Computed values

HSE06 run on K2MgGeS4 in C2, Si substituting for Ge, 1 in 4 finished: calculated largest spacing between adjacent energy levels near the Fermi level = 4.184 eV, calculated occupied-unoccupied gap = 4.184 eV